DFT results

- single Mo adatom on Cu(111) with Pt in a quarter of its top layer: RPBE (remark: the same calculation in r2SCAN+rVV10 missed its lab check on metal adatoms; the added element's arrangement is assumed) atomic adsorption energy with respect to the isolated atom (negative means binding) -2.211 eV
- N_1 on Al(111): RPBE (remark: not checked against measurements) atomic adsorption energy with respect to the isolated atom (negative means binding) -6.065 eV
- a single Mo adatom on W(110) with Si in a quarter of its top layer: PBEsol (remark: the same calculation in r2SCAN+rVV10 missed its lab check on metal adatoms; the added element's arrangement is assumed) atomic adsorption energy with respect to the isolated atom (negative means binding) -5.905 eV
- a single Ru adatom on two layers of pseudomorphic Ag on Ru(0001): r2SCAN+rVV10 (remark: this method missed its lab check on metal adatoms; the adatom is metastable, as it's lower once it enters or rearranges the surface; the added element's arrangement is assumed) atomic adsorption energy with respect to the isolated atom (negative means binding) -2.749 eV